Calculated properties

Formula & Space group & Theory & Remark & Result \\
\hline
AgPd(IO3)3 & P-1 & r2SCAN & - & mean Bader charge on silver atoms 0.75 e; mean Bader charge on palladium atoms 0.98 e; mean Bader charge on iodine atoms 2.66 e; mean Bader charge on oxygen atoms -1.08 e \\
SrAlH4I & C2/m & r2SCAN & - & Al 3p electron count per atom (filled states) 1.8; band center ε_3p − E_VBM of occupied Al states -2.44 eV; H 1s electron count per atom (filled states) 1.3; band center ε_1s − E_VBM of occupied H states -2.62 eV; I 5p electron count per atom (filled states) 5.7; band center ε_5p − E_VBM of occupied I states -1.04 eV \\
C13H11Br2NO & P-1 & r²SCAN+rVV10 shifted to the HSE06 gap & - & 589 nm refractive index along an indicatrix axis inclined at 10° to a 1.65; n(589 nm) at 26° from the b axis 2.11; RI at 589 nm (close to the ab-plane normal) 2.63 \\
VWPd6 & P-6m2 & r2SCAN & metallic, and in good metals electrons carry most of the heat & Pugh's ductility index (B/G) 2.59; longitudinal wave velocity 5.08 km/s; shear wave velocity 2.57 km/s; mean sound speed 2.88 km/s; θ_Debye 349 K; minimum phonon thermal conductivity 0.95 W/m·K \\